| compound | space group | functional | remark | second-harmonic generation coefficient d22 [pm/V] | second-harmonic generation coefficient d33 [pm/V] | second-harmonic generation coefficient d31 [pm/V] |
|---|---|---|---|---|---|---|
| MgHgS2 | P3m1 | DFT (r2SCAN) | signs depend on the cell's orientation | -25.3 | -17.6 | -1.01 |